First-principles data

formula; space group; method; remark; H2 dissociation barrier starting from the gas-phase molecule, with energies and relaxed structures from a machine-learned interatomic potential [eV]; H2 dissociation TS energy from a machine-learning potential on structures it optimized [eV]; MLIP energy of adjacent coadsorbed H2 fragments (MLIP-relaxed structures) [eV]
NiPdGe (001); P4/nmm; PET-MAD, on structures that it relaxed and DFT didn't; on (001), next to Pd; 1.10; 1.10; 0.88